LiCa5Cd5Sn (Imm2) | HSE | mean density of states in a window of roughly ±0.4 eV centred on EF: 0.445 states/eV per atom
CdAlF5 (Immm), on the lattice of CuAlF5 | r²SCAN | onset of the high-absorption region (α ≥ 10/μm): 8.014 eV | R at 589 nm: 2.927 % | refractive index at a wavelength of 589 nm: 1.413 | optical extinction coefficient at a wavelength of 589 nm: 0.000 | refractive index at a wavelength of 193 nm: 1.509 | optical extinction coefficient at a wavelength of 193 nm: 0.000
ZrCr6Ge6 (P6/mmm), -1.5% uniaxial strain along [0001] | GGA-PBEsol | theoretical energy gap: 0.00 eV
Ba2Ni2Sn (C2/c) | r2SCAN+rVV10 (remark: doubtful: it includes the strain energy of another functional's geometry) | ΔEf: -0.20 eV per atom